Ga₂PN in P-4m2 was studied in DFT (PBEsol), where its min. optical phonon freq. at Γ (imag. as negative) equals 127.2 cm-1.
Within DFT-LDA, Ga₂CS in P3m1 (+3% biaxial strain in the (0001) plane) is found to have a min. optical phonon freq. at Γ (imag. as negative) of 99.79 cm-1.
Within CHGNet 0.3.0 (machine-learned potential), SrAl₂Si₂ in P-3m1 (+1% uniaxial strain along [0001]) is found to have a min. optical phonon freq. at Γ (imag. as negative) of 61.64 cm-1.
Within MACE-MPA-0 (machine-learned potential), ordered Ta₀.₂₅Nb₀.₇₅P in R-3m is found to have a min. optical phonon freq. at Γ (imag. as negative) of 61.14 cm-1.
Within DFT (PBE), cubic perovskite CsCdF₃ is found to have a min. optical phonon freq. at Γ (imag. as negative) of 73.44 cm-1, an average high-frequency dielectric constant of 2.611, a long-wavelength index of refraction (isotropic average) of 1.616 and an optical anisotropy Δn (n_e − n_o) of 0.000.
Within SevenNet-l3i5 (machine-learned potential), HfGeZr₂S₈ in P-42m is found to have a min. optical phonon freq. at Γ (imag. as negative) of 63.35 cm-1.
Sc2CuGeN4 in P-6m2 was studied in PET-OMAD-S (machine-learned potential), where its min. optical phonon freq. at Γ (imag. as negative) equals 60.37 cm-1.
wurtzite InSb (+0.75% shear strain between [0001] and [11-20]) was studied in PBE+D3(BJ), where its min. optical phonon freq. at Γ (imag. as negative) equals 20.73 cm-1.
MgCd₂S₃ in Imm2 (on the lattice of MgCd2Se3) was studied in DFT (PBEsol), where its min. optical phonon freq. at Γ (imag. as negative) equals 56.63 cm-1, its average high-frequency dielectric constant equals 5.579 and its long-wavelength index of refraction (isotropic average) equals 2.362.
Pb₅C₄Ge in R3m was studied in PET-MAD-S 1.6 (machine-learned potential), where its min. optical phonon freq. at Γ (imag. as negative) equals 23.58 cm-1.
LiAgCl₂ in R-3m (+0.8% uniaxial strain along [1-100]) was studied in optB88-vdW, where its min. optical phonon freq. at Γ (imag. as negative) equals 80.33 cm-1.
alpha-Zr in P6₃/mmc (+1% uniaxial strain along [11-20]) was studied in EAM (force field), where its min. optical phonon freq. at Γ (imag. as negative) equals 86.67 cm-1.
Within DFT (PBE), a free-standing 2D crystal of ordered In₀.₅Ga₀.₅Te is found to have a min. optical phonon freq. at Γ (imag. as negative) of 36.99 cm-1.
TiSi₂C₃ in P6₃mc was studied in DFT (PBEsol), where its min. optical phonon freq. at Γ (imag. as negative) equals 53.19 cm-1.
Within DFT (PBE), TiSi in Cmmm (+3% biaxial strain in the (001) plane, other dimensions held) is found to have a min. optical phonon freq. at Γ (imag. as negative) of 107.6 cm-1.
Within PET-MAD-S 1.6 (machine-learned potential), Sn7Ge2Si7 in P3m1 is found to have a min. optical phonon freq. at Γ (imag. as negative) of 20.10 cm-1.
Within GFN1-xTB (tight binding), B₃N₂P in Cm is found to have a min. optical phonon freq. at Γ (imag. as negative) of 294.6 cm-1.
Within MACE-MPA-0 (machine-learned potential), L10 NiPt is found to have a min. optical phonon freq. at Γ (imag. as negative) of 162.3 cm-1.
MnSe in P63/mmc (+1% biaxial strain in the (10-10) plane) was studied in DFT (PBEsol), where its min. optical phonon freq. at Γ (imag. as negative) equals 92.09 cm-1.
RuCuAl₂ in P4/mmm (-3% biaxial strain in the (100) plane) was studied in DFT (PBE), where its min. optical phonon freq. at Γ (imag. as negative) equals 144.6 cm-1.
antifluorite K₂O in Fm-3m (+1.6% uniaxial strain along [111], other dimensions held) was studied in PET-OMAD-S (machine-learned potential), where its min. optical phonon freq. at Γ (imag. as negative) equals 149.8 cm-1.
AlSi₂NbO₈ in I-4m2 was studied in MACE-MPA-0 (machine-learned potential), where its min. optical phonon freq. at Γ (imag. as negative) equals -27.95 cm-1.
Within Stillinger-Weber (force field), Cd₃S₂Se in P3m1 is found to have a min. optical phonon freq. at Γ (imag. as negative) of 70.35 cm-1.
ordered Hf₀.₅Zr₀.₅O₂ in P-4m2 (at 16 GPa) was studied in CHGNet 0.3.0 (machine-learned potential), where its min. optical phonon freq. at Γ (imag. as negative) equals 123.4 cm-1.
Co₆ZrSnGe₅ in P-6m2 was studied in PET-OMat-S (machine-learned potential), where its min. optical phonon freq. at Γ (imag. as negative) equals -107.0 cm-1.
litharge (PbO) (-1.5% biaxial strain in the (001) plane) was studied in PET-OMat-S+D3(BJ) (machine-learned potential), where its min. optical phonon freq. at Γ (imag. as negative) equals 83.06 cm-1.
VMoN2 in P-6m2 (-1% biaxial strain in the (0001) plane) was studied in MACE-MPA-0 (machine-learned potential), where its min. optical phonon freq. at Γ (imag. as negative) equals 98.89 cm-1.
Within MACE-MPA-0 (machine-learned potential), V6CoCu in P-6m2 is found to have a min. optical phonon freq. at Γ (imag. as negative) of -84.99 cm-1.
InGaPSb in R3m (-1.5% biaxial strain in the (0001) plane) was studied in DFT (PBEsol), where its min. optical phonon freq. at Γ (imag. as negative) equals 46.60 cm-1.
Within DFT (PBE), K2NiF4-type Ba₂PbO₄ (+3.6% shear strain between [001] and [110]) is found to have a min. optical phonon freq. at Γ (imag. as negative) of 58.57 cm-1, an average high-frequency dielectric constant of 5.189 and a long-wavelength index of refraction (isotropic average) of 2.278.
Within rigid-ion Morse (force field), argutite (GeO₂) (+2% uniaxial strain along [001], other dimensions held) is found to have a min. optical phonon freq. at Γ (imag. as negative) of 200.4 cm-1.
Within SevenNet-0 (machine-learned potential), Ge₂Si₅C₅ in Cm is found to have a min. optical phonon freq. at Γ (imag. as negative) of -57.52 cm-1.